{"compound": "In₈AlGaAs₁₀", "space_group": "Pm", "method": "LDA", "remark": "doubtful: it includes the strain energy of another functional's geometry", "mixing enthalpy with respect to R3m In₄GaAs₅ and R3m In₄AlAs₅ [meV atom⁻¹]": 0.370}